| Compound | System | Functional | Remark | Saddle-point energy with respect to the gaseous reactant [eV] |
|---|---|---|---|---|
| reaction MoCp(CO)2(NO)* → MoCp(CO)2* + NO* on Mo(110) precovered with 1.1 (Cp) per nm² | slab area 1.75 × 10⁻¹⁴ cm² per cell | optB88-vdW//rev-vdW-DF2 | the same calculation in rev-vdW-DF2 missed its lab check on clean surfaces' barriers; only an estimate, as no saddle converged | -5.51 |